a Ge dangling bond (backed by two Si and one Ge) near the interface of SiO2 on relaxed Si0.5Ge0.5(001), 0.5 Å into the Si0.5Ge0.5 from interface 2, total charge 0, reaction: Ge-H + H′2 → Ge-H′ + HH′ | r2SCAN + harmonic transition-state theory (remark: one path at one site in one model; only H's modes are counted; no tunnelling; the same calculation in HSE06 missed its lab check) | ratio of forward rate constants for H and D, kf(H)/kf(D), at 125 °C: 2.5 | ratio of forward rate constants for H and D, kf(H)/kf(D), at 400 °C: 2.2 | kinetic isotope effect on the reverse rate constant, kH/kD, at 125 °C: 2.5 | kinetic isotope effect on the reverse rate constant, kH/kD, at 400 °C: 2.2
regular Si-N bond near the interface of Si3N4 on the polar faces of Al0.25Ga0.75N, 1.1 Å into the amorphous Si3N4 from interface 2, the N face, (000-1), of Al0.25Ga0.75N against Si3N4, total charge 0, reaction: Si-N + HF → Si-F + H-N | r2SCAN + harmonic transition-state theory (remark: one path at one site in one model; the bonds that change differ from those named; may include a change elsewhere in the stack; only H's modes are counted, with one too many at the saddle; no tunnelling; not checked against measurements) | ratio of forward rate constants for H and D, kf(H)/kf(D), at 125 °C: 1.2 | ratio of forward rate constants for H and D, kf(H)/kf(D), at 400 °C: 1.1 | kinetic isotope effect on the reverse rate constant, kH/kD, at 125 °C: 1.7 | kinetic isotope effect on the reverse rate constant, kH/kD, at 400 °C: 1.3
an S vacancy near the interface of amorphous HfO2 on monolayer MoS2, 1.5 Å into the monolayer MoS2 from interface 1, total charge +2, reaction: H in the S vacancy + H on a nearby anion → the vacancy + H2 | r2SCAN+rVV10 + harmonic transition-state theory (remark: one path at one site in one model; the H2 is bound to the site; only H's modes are counted; no tunnelling; not checked against measurements) | ratio of forward rate constants for H and D, kf(H)/kf(D), at 125 °C: 1.8 | ratio of forward rate constants for H and D, kf(H)/kf(D), at 400 °C: 1.5
an O vacancy near the interface of amorphous Hf0.5Zr0.5O2 on amorphous SiO2, 0.3 Å into the amorphous Hf0.5Zr0.5O2 from interface 1, total charge +2, reaction: H in the O vacancy + H on a nearby anion → the vacancy + H2 | r2SCAN + harmonic transition-state theory (remark: one path at one site in one model; may include a change elsewhere in the stack; more than one step, with one saddle converged; only H's modes are counted; no tunnelling; not checked against measurements) | ratio of forward rate constants for H and D, kf(H)/kf(D), at 125 °C: 2.6 | ratio of forward rate constants for H and D, kf(H)/kf(D), at 400 °C: 1.9 | kinetic isotope effect on the reverse rate constant, kH/kD, at 125 °C: 1.4 | kinetic isotope effect on the reverse rate constant, kH/kD, at 400 °C: 1.6
near-interface Si dangling bond backed by three O, SiO2 on Si(110), 4.3 Å into the amorphous SiO2 from interface 2, total charge 0, reaction: Si-H + H2O → Si-OH + H2 | r2SCAN + harmonic transition-state theory (remark: one path at one site in one model; may include a change elsewhere in the stack; the reactants have a lower arrangement; only H's modes are counted; no tunnelling; not checked against measurements) | ratio of forward rate constants for H and D, kf(H)/kf(D), at 125 °C: 4.7 | ratio of forward rate constants for H and D, kf(H)/kf(D), at 400 °C: 2.7
three-Ga-backed N dangling-bond trap near the Al2SiO5-on-GaN(0001) interface, 1.0 Å into the GaN from interface 2, the N face, (000-1), of GaN against Al2SiO5, total charge 0, reaction: N-H → bare N + H on a nearby anion | r2SCAN + harmonic transition-state theory (remark: one path at one site in one model; only H's modes are counted; no tunnelling; not checked against measurements) | ratio of forward rate constants for H and D, kf(H)/kf(D), at 125 °C: 1.4 | ratio of forward rate constants for H and D, kf(H)/kf(D), at 400 °C: 1.4
Si DB with Si_2O backbonding near the HfO2/Si(001) interface, 0.6 Å into the Si from interface 2, the lower (001) face of Si against HfO2, total charge 0, reaction: Si-H → bare Si + H on a nearby anion | r2SCAN + harmonic transition-state theory (remark: one path at one site in one model; an end point may not be fully relaxed; only H's modes are counted, with one too many at the saddle; no tunnelling; the same calculation in HSE06 missed its lab check) | ratio of forward rate constants for H and D, kf(H)/kf(D), at 125 °C: 1.6 | ratio of forward rate constants for H and D, kf(H)/kf(D), at 400 °C: 1.3
regular Si-O bond near the interface of SiO2 on the polar faces of 4H-SiC (model 3), 0.2 Å into the amorphous SiO2 from interface 1, the Si face, (0001), of 4H-SiC against SiO2, total charge 0, reaction: Si-O + HF → Si-F + H-O | r2SCAN + harmonic transition-state theory (remark: one path at one site in one model; only H's modes are counted, with one too many at the saddle; no tunnelling; not checked against measurements) | ratio of forward rate constants for H and D, kf(H)/kf(D), at 125 °C: 0.9 | ratio of forward rate constants for H and D, kf(H)/kf(D), at 400 °C: 0.9 | kinetic isotope effect on the reverse rate constant, kH/kD, at 125 °C: 1.0 | kinetic isotope effect on the reverse rate constant, kH/kD, at 400 °C: 1.0
V_O near the a-La2O3/a-HfO2 interface, 2.3 Å into the amorphous HfO2 from interface 1, total charge +1, reaction: H in the O vacancy → the vacancy + H on a nearby anion | r2SCAN + harmonic transition-state theory (remark: one path at one site in one model; only H's modes are counted, with one too many at the saddle; no tunnelling; not checked against measurements) | ratio of forward rate constants for H and D, kf(H)/kf(D), at 125 °C: 0.5 | ratio of forward rate constants for H and D, kf(H)/kf(D), at 400 °C: 0.7 | kinetic isotope effect on the reverse rate constant, kH/kD, at 125 °C: 1.1 | kinetic isotope effect on the reverse rate constant, kH/kD, at 400 °C: 1.0
near-interface Si dangling bond with three Si back-bonds at HfSiO4/Si(001), 0.6 Å into the Si from interface 1, the upper (001) face of Si against HfSiO4, total charge 0, reaction: Si-H + H′2 → Si-H′ + HH′ | r2SCAN + harmonic transition-state theory (remark: one path at one site in one model; only H's modes are counted; no tunnelling; the same calculation in HSE06 missed its lab check) | ratio of forward rate constants for H and D, kf(H)/kf(D), at 125 °C: 0.7 | ratio of forward rate constants for H and D, kf(H)/kf(D), at 400 °C: 1.0 | kinetic isotope effect on the reverse rate constant, kH/kD, at 125 °C: 0.7 | kinetic isotope effect on the reverse rate constant, kH/kD, at 400 °C: 1.0
a Ge dangling bond (backed by two Ge and one O) near the interface of HfO2 on Ge(001), 0.4 Å into the Ge from interface 2, the lower (001) face of Ge against HfO2, total charge 0, reaction: Ge-H → bare Ge + H in a nearby bond | r2SCAN + harmonic transition-state theory (remark: one path at one site in one model; only H's modes are counted; no tunnelling; not checked against measurements) | ratio of forward rate constants for H and D, kf(H)/kf(D), at 125 °C: 1.9 | ratio of forward rate constants for H and D, kf(H)/kf(D), at 400 °C: 1.6 | kinetic isotope effect on the reverse rate constant, kH/kD, at 125 °C: 1.6 | kinetic isotope effect on the reverse rate constant, kH/kD, at 400 °C: 1.5
Si dangling-bond centre with three Si neighbours near the interface of SiO2 and Si0.75Ge0.25(001) strained to Si, 0.8 Å into the Si0.75Ge0.25 from interface 2, total charge 0, reaction: Si-H + NH3 → Si-NH2 + H2 | r2SCAN + harmonic transition-state theory (remark: one path at one site in one model; only H's modes are counted; no tunnelling; not checked against measurements) | ratio of forward rate constants for H and D, kf(H)/kf(D), at 125 °C: 5.0 | ratio of forward rate constants for H and D, kf(H)/kf(D), at 400 °C: 2.8 | kinetic isotope effect on the reverse rate constant, kH/kD, at 125 °C: 2.4 | kinetic isotope effect on the reverse rate constant, kH/kD, at 400 °C: 2.1
near-interface regular Si-Si bond in Si4O5N2 on Si(001), 1.0 Å into the Si from interface 1, total charge 0, reaction: Si-Si + H2S → Si-SH + H-Si | r2SCAN + harmonic transition-state theory (remark: one path at one site in one model; only H's modes are counted; no tunnelling; not checked against measurements) | ratio of forward rate constants for H and D, kf(H)/kf(D), at 125 °C: 2.7 | ratio of forward rate constants for H and D, kf(H)/kf(D), at 400 °C: 2.0 | kinetic isotope effect on the reverse rate constant, kH/kD, at 125 °C: 1.9 | kinetic isotope effect on the reverse rate constant, kH/kD, at 400 °C: 1.6